| Formula | Space group | Case | Method | Result |
|---|---|---|---|---|
| SrIn2O4 | Pnma | - | DFT-HSE06 | energy of the cheapest swap of two unlike atoms 2.42 eV |
| Hf2NbC2 | C2/c, #15 | isolated Ca solute atom | DFT-r2SCAN | heat of solution of Ca 2.01 eV; heat of solution of Ca at saturation 2.01 eV; change of volume by one atom of Ca 5.1 Å³ |